Calculated properties

cubic yttrium oxide, pair made of an Al-for-Y substitution and a H interstitial defect, ground-state configuration in each charge state
functional: DD-r²SCAN
remark: the supercell may bias an open shell's anisotropy; not checked against measurements
lowest eigenvalue of the elastic dipole tensor in charge state +2, with the Fermi level at the VBM (positive for lattice expansion): -9.7 eV
P<sub>2</sub> (principal elastic dipole components ordered P<sub>1</sub> ≤ P<sub>2</sub> ≤ P<sub>3</sub>, positive = expansive), q = +2, E<sub>F</sub> = E<sub>VBM</sub>: -7.9 eV
largest eigenvalue of the defect force-dipole tensor at charge +2, with the Fermi level at the valence band edge (positive when the defect expands the lattice): 2.7 eV

ligand redistribution MoOCl<sub>3</sub>(g) + Al(CH<sub>3</sub>)<sub>3</sub>(g) → MoO(CH<sub>3</sub>)Cl<sub>2</sub>(g) + Al(CH<sub>3</sub>)<sub>2</sub>Cl(g)
functional: r²SCAN-D4//ωB97X-D3(BJ)
remark: not checked against measurements
reaction enthalpy ΔH<sub>r</sub> (298 K): -73.7 kJ/mol

gaseous LaO(OH), name: hydroxooxolanthanum
functional: ωB97X-D3(BJ)
shortest distance from the central lanthanum atom to a ligand oxygen atom: 1.930 Å
max. central atom-ligand distance d(La-O): 2.216 Å
O–La–O angle: 113 degrees

amorphous InGaZnO_x (In/Ga/Zn molar ratio 10/1/1), In atom (bonded to 6 O; 2.67 Å from the defect) at interstitial H (charge +1; as a hydroxyl; nearest metals In at 2.6 Å, In at 2.7 Å, In at 2.7 Å, Ga at 2.9 Å and In at 3.0 Å)
functional: r²SCAN
remark: not checked against measurements; a learned potential made the glass; without the cell's charged background, about 0.2 eV higher per unit of positive charge; with the core hole its sign may differ
initial-state In 1s core-level binding energy shift relative to the In average in the defect-free film: -0.23 eV
initial-state ΔBE(In 1s) vs. the same atom without the defect: 0.12 eV